2H-MoS2 (P63/mmc) with Cl on 1% of the S sites (3.7×10²⁰ cm⁻³), bulk layered crystal, periodic array of neutral dopants, at the undoped r2SCAN+rVV10 lattice, site symmetry m, no spin-orbit coupling
functional: r2SCAN on r2SCAN+rVV10 geometries
remark: not checked against measurements; another form is close in energy, and other methods may prefer it
share of the conduction band edge on Cl: 1.6 %
spin splitting of the conduction band edge (minority minus majority): -0.005 eV